Within HSE06 on r2SCAN geometries, a Ga atom (bonded to 4 O; 2.33 Å from the defect) at interstitial H (charge -1; as H on metal; nearest metals Ga at 1.6 Å, Ga at 2.3 Å, Ga at 2.8 Å, Ga at 2.9 Å and Zn at 3.0 Å) in non-crystalline Ga-Zn oxide of metal composition Ga:Zn = 5:1 (remark: such values missed their lab check; a learned potential made the glass; usually not the lowest form at this charge; the sign means little, as η is near 1) is found to have a ⁷¹Ga quadrupolar coupling constant C_Q of -11.4 MHz.

Within LAK on r2SCAN geometries, a Ga atom (bonded to 4 O; 3.80 Å from the defect) at an O vacancy with one H 3.9 Å away (charge -1; as H on metal; the missing O was bonded to 3 Ga; the metals nearest to the vacant site are Ga at 1.3 Å, Ga at 1.5 Å, Zn at 1.8 Å, Zn at 3.2 Å and Zn at 3.3 Å) in non-crystalline Ga-Zn oxide of metal composition Ga:Zn = 1:1 (remark: such values missed their lab check; a learned potential made the glass; metals trap two of the electrons) is found to have a ⁷¹Ga quadrupolar coupling constant C_Q of 18.4 MHz.

A Ga atom (bonded to 4 O; 3.52 Å from the defect) at an O vacancy (charge 0; the missing O was bonded to 1 In and 3 Ga; nearest metals Ga at 1.4 Å, In at 2.0 Å, Ga at 2.3 Å, Ga at 2.6 Å and Ga at 3.5 Å) in amorphous mixed oxide of indium, gallium and zinc in the atomic proportions 1:2:1 was studied in LAK on r2SCAN geometries (remark: such values missed their lab check; a learned potential made the glass), where its ⁷¹Ga quadrupolar coupling constant C_Q equals 10.3 MHz.

A Ga atom (bonded to 4 O; 3.28 Å from the defect) at interstitial H (charge +1; as a hydroxyl; nearest metals Ga at 2.2 Å, Ga at 2.5 Å, In at 2.6 Å, Ga at 2.8 Å and Ga at 3.0 Å) in non-crystalline In-Ga oxide of metal composition In:Ga = 1:5 was studied in LAK on r2SCAN geometries (remark: such values missed their lab check; a learned potential made the glass), where its ⁷¹Ga quadrupolar coupling constant C_Q equals -19.3 MHz.

Within LAK on r2SCAN geometries, a Ga atom (bonded to 5 O; to 4 O without the defect; 3.22 Å from the defect) at interstitial H (charge -1; as H on metal; nearest metals In at 1.8 Å, Ga at 1.9 Å, In at 2.5 Å, Zn at 2.6 Å and In at 3.2 Å) in amorphous mixed oxide of indium, gallium and zinc in the atomic proportions 2:3:1 (remark: such values missed their lab check; a learned potential made the glass; usually not the lowest form at this charge) is found to have a ⁷¹Ga quadrupolar coupling constant C_Q of 11.3 MHz.

A Ga atom (bonded to 5 O at 1.86 to 2.08 Å) in amorphous Ga2O3 (defect-free, quenched sample 7) was studied in LAK on r2SCAN geometries (remark: such values missed their lab check; a learned potential made the glass), where its ⁷¹Ga quadrupolar coupling constant C_Q equals -20.3 MHz.

A Ga atom (bonded to 4 O; 3.85 Å from the defect) at an O vacancy (charge +2; the missing O was bonded to 3 Ga; nearest metals Ga at 1.8 Å, Ga at 2.1 Å, Ga at 2.8 Å, In at 3.1 Å and Ga at 3.5 Å) in non-crystalline In-Ga oxide of metal composition In:Ga = 1:2 was studied in HSE06 on r2SCAN geometries (remark: such values missed their lab check; a learned potential made the glass), where its ⁷¹Ga quadrupolar coupling constant C_Q equals -20.3 MHz.

Within HSE06 on r2SCAN geometries, a Ga atom (bonded to 4 O; 3.17 Å from the defect) at an O vacancy (charge +2; the missing O was bonded to 3 In and 1 Ga; nearest metals In at 2.4 Å, In at 2.5 Å, Ga at 2.7 Å, In at 2.7 Å and Ga at 3.2 Å) in non-crystalline In-Ga oxide of metal composition In:Ga = 1:1 (remark: such values missed their lab check; a learned potential made the glass; the structure isn't a minimum in HSE06) is found to have a ⁷¹Ga quadrupolar coupling constant C_Q of 10.6 MHz.

A Ga atom (bonded to 4 O; 3.48 Å from the defect) at interstitial H (charge +1; as a hydroxyl; nearest metals Zn at 2.4 Å, In at 2.6 Å, In at 2.7 Å, In at 2.8 Å and In at 3.4 Å) in amorphous mixed oxide of indium, gallium and zinc in the atomic proportions 3:1:1 was studied in LAK on r2SCAN geometries (remark: such values missed their lab check; a learned potential made the glass; the sign means little, as η is near 1), where its ⁷¹Ga quadrupolar coupling constant C_Q equals -19.1 MHz.

Within HSE06 on r2SCAN geometries, a Ga atom (neighbours O at 1.74, 1.76 and 1.79 Å; nearest metal Zn at 3.02 Å; 2.45 Å from the defect) at an O vacancy (charge +2; the missing O was bonded to 1 Ga and 2 Zn; nearest metals Zn at 2.4 Å, Ga at 2.4 Å, Zn at 3.0 Å, Zn at 3.2 Å and Zn at 3.5 Å) in non-crystalline Ga-Zn oxide of metal composition Ga:Zn = 1:2 (remark: such values missed their lab check; a learned potential made the glass) is found to have a ⁷¹Ga quadrupolar coupling constant C_Q of 69.5 MHz and an electric field gradient asymmetry parameter of 0.24.

A Ga atom (bonded to 4 O at 1.82 to 1.95 Å) in amorphous mixed oxide of indium, gallium and zinc in the atomic proportions 1:4:1 (no defects, quench #7) was studied in r2SCAN with semicore states (remark: such values missed their lab check; a learned potential made the glass), where its ⁷¹Ga quadrupolar coupling constant C_Q equals -18.5 MHz.

A Ga atom (bonded to 4 O; 3.21 Å from the defect) at an O vacancy holding one H (charge +1; as H on metal; the missing O was bonded to 1 In, 1 Ga and 1 Zn; nearest metals Ga at 1.8 Å, Zn at 1.9 Å, In at 2.3 Å, Ga at 3.2 Å and Ga at 3.5 Å) in amorphous mixed oxide of indium, gallium and zinc in the atomic proportions 3:2:1 was studied in LAK on r2SCAN geometries (remark: such values missed their lab check; a learned potential made the glass; the sign means little, as η is near 1), where its ⁷¹Ga quadrupolar coupling constant C_Q equals 18.5 MHz.

Within LAK on r2SCAN geometries, a Ga atom (bonded to 4 O; 3.66 Å from the defect) at interstitial H (charge -1; as H on metal; nearest metals Ga at 1.6 Å, Zn at 1.8 Å, Ga at 2.9 Å, Ga at 3.2 Å and Zn at 3.2 Å) in non-crystalline Ga-Zn oxide of metal composition Ga:Zn = 2:1 (remark: such values missed their lab check; a learned potential made the glass; usually not the lowest form at this charge) is found to have a ⁷¹Ga quadrupolar coupling constant C_Q of -15.5 MHz.

Within r2SCAN meta-GGA, a Ga atom (bonded to 4 O; 3.89 Å from the defect) at an O vacancy holding one H (charge -1; as H on metal; the missing O was bonded to 2 In and 1 Zn; nearest metals In at 1.8 Å, In at 1.9 Å, Zn at 2.2 Å, Ga at 3.3 Å and Zn at 3.5 Å) in InGaZnO4 (amorphous, quench rate = 3 K/ps) (remark: such values missed their lab check; a learned potential made the glass; it may ionize in a larger cell; metals trap two of the electrons, and in HSE06 such forms are almost never as stable as charge +1) is found to have a ⁷¹Ga quadrupolar coupling constant C_Q of -9.0 MHz and an electric field gradient asymmetry parameter of 0.19.

Within LAK on r2SCAN geometries, a Ga atom (bonded to 4 O at 1.84 to 1.89 Å) in amorphous mixed oxide of indium, gallium and zinc in the atomic proportions 2:1:2 (no defects, quench #5) (remark: such values missed their lab check; a learned potential made the glass) is found to have a ⁷¹Ga quadrupolar coupling constant C_Q of 27.0 MHz.